Calculated properties

| Compound | Symmetry | System | Method | Theoretical bandgap energy [eV] |
|---|---|---|---|---|
| HfNbCoSi2 | C2/m | biaxial ε∥ = +1.5%, (010) plane | HSE06 | 0.00 |
| Sn2TiS4Se2 | P3m1 | - | HSE06+D3 | 1.01 |
| VMo3B4 | P-1 | - | HSE06 | 0.00 |
| Ti3Te | Pm-3n | uniaxially strained by +1% along [001] | WC | 0.00 |